{"compound": "Y3As2Bi", "space_group": "P-3m1", "system": "+1.6% biaxial strain in the (0001) plane", "method": "r2SCAN+D3(BJ)-ATM", "atomic volume [Å^3/atom]": 27.0}
{"compound": "NiPdSi4", "space_group": "P4/mmm", "method": "PBEsol", "calculated bandgap [eV]": 0.00}